DFT results

Calculations on W7PoO24 (P1) with DFT-HSE06 yield a net magnetic moment μ of 0.00 μ_B/atom.

Calculations on La3RuPt2In3 intermetallic (P-62m) with DFT-r2SCAN yield a net magnetic moment μ of 0.00 μ_B/atom.

With BEEF-vdW, we obtain for TiZnGa2 (P4/mmm) a net magnetic moment μ of 0.00 μ_B/atom.

With DFT-r2SCAN, we obtain for uranium rhenium boride (UReB4) (R-3m) a net magnetic moment μ of 0.00 μ_B/atom.

Calculations on SrRhAsF (P4/nmm) with DFT-r2SCAN (remark: the magnetic order is undecided) yield a net magnetic moment μ of 0.09 μ_B/atom.

Calculations on molybdenum gallium boride (Mo2GaB2) (Pmmn) with revTPSS yield a net magnetic moment μ of 0.00 μ_B/atom.

With r²SCAN+rVV10, we obtain for titanium zinc antimonide (Ti5ZnSb3) (P6_3/mcm) a net magnetic moment μ of 0.00 μ_B/atom.

With HSEsol, we obtain for Cd3SnAsPSe2 (Pmm2) a net magnetic moment μ of 0.00 μ_B/atom.